DFT results

Crystal & Theory & Remark & Terrace diffusion hop rate per path at 25 °C [s⁻¹] & Terrace diffusion hop rate per path at 100 °C [s⁻¹] & Terrace diffusion hop rate per path at 250 °C [s⁻¹] \\
\hline
individual Al adatom at the Pd(111) B-step with triangular microfacets & transition-state theory on PBEsol & the same calculation in r2SCAN+rVV10 missed its lab check on barriers; the adatom is metastable, as it's lower once it enters or rearranges the surface; the program warned about an electronic state & 8.2e+09 & 2.8e+10 & 1.2e+11 \\